Calculated properties

According to RPBE//rev-vdW-DF2, the reaction Al(dmap)I* → AlI* + dmap* on Al-terminated NiAl(100) (dmap: 1-dimethylamino-2-propoxide) (remark: this method puts whole depositions too far uphill) has a surface reaction energy ΔE, each adsorbate in its own cell of -0.37 eV. According to optB88-vdW//rev-vdW-DF2, the reaction Rh(CH2CHCH)(CO)2* → Rh(CO)2* + CH2CHCH* on Rh(100) (remark: this method puts whole depositions too far uphill) has a surface reaction energy ΔE, each adsorbate in its own cell of -0.24 eV. At the r2SCAN+rVV10 level, the reaction Nb-O + HCl → Nb-Cl + H-O of one molecule with one Nb-O bond in amorphous Nb2O5 (at one 1.87 Å bond picked for a low product, with the attacked Nb bonded to 5 O, and the leaving O to 2 Nb at an angle of 111° to the bond) (remark: this method missed its lab check on reaction energies; a learned potential made the glass; other bonds change too; the search is unsure in glasses with a metal; the molecule splits at another bond first; the attacked bond doesn't fully break) shows a reaction energy relative to the gas-phase molecule and the pristine glass (negative = exothermic) of -1.02 eV. According to rev-vdW-DF2 on r2SCAN+rVV10 geometries, the reaction Si-N + H2 → Si-H + H-N of one molecule with one Si-N bond in hydrogenated amorphous silicon carbon nitride (SiCN:H) with 21 at.% H (model composition Si46N32C26H28) (lowest located in a site search for this bond type) (remark: the same calculation in r2SCAN+rVV10 missed its lab check on reaction energies; the glass is a bond-switching model; this glass's gap and easiest reactions may be those of defects) has a reaction energy relative to the gas-phase molecule and the pristine glass (negative = exothermic) of -0.73 eV. At the ωB97M-V//r2SCAN+rVV10 level, the reaction O-Mn(EtCp)* + NH3 → O-Mn(NH2)* + EtCpH (co-reactant's ligand exchange; following O-H* + Mn(EtCp)2 → O-Mn(EtCp)* + EtCpH; the grafted Mn is bonded to one O and one OH of the surface) on hydroxylated α-cristobalite SiO2(101) with 4.9 single silanols per nm² (surface cell area 1.63 nm²) (remark: not checked against measurements; other bonds change too) shows a reaction energy with both reactants and products at infinite separation of -0.07 eV, a reaction energy to the adsorbed product state, referenced to the separated reactants, before desorption of -1.03 eV and a ΔE_des of the gaseous product of 0.96 eV. According to optB88-vdW//rev-vdW-DF2, the reaction Hf(NH3)F4* → HfF4* + NH3* on Hf/N-terminated HfN(100) (remark: this method puts whole depositions too far uphill) has a surface reaction energy ΔE, each adsorbate in its own cell of 0.09 eV. According to r2SCAN+rVV10, the etch step (*Ge)2(*GeF)GeF + H(g) → (*Ge)2GeHF + *GeF• (H• breaking the Ge-Ge dimer bond) on Ge(100)-2×1 with the dangling bond of every dimer atom saturated by one F (1.28 nm² supercell) (remark: not checked against measurements) has a product energy minus the sum of the isolated reactant energies of -1.97 eV. At the rev-vdW-DF2 on r2SCAN+rVV10 geometries level, the reaction Si-C + HBr → Si-Br + H-C of one molecule with one Si-C bond in amorphous SiOC (9 at.% C, no H, modeled as Si42C10O64) (average of 3 typical bonds) (remark: the same calculation in r2SCAN+rVV10 missed its lab check on reaction energies; the glass is a bond-switching model) shows a reaction energy relative to the gas-phase molecule and the pristine glass (negative = exothermic) of 1.22 eV.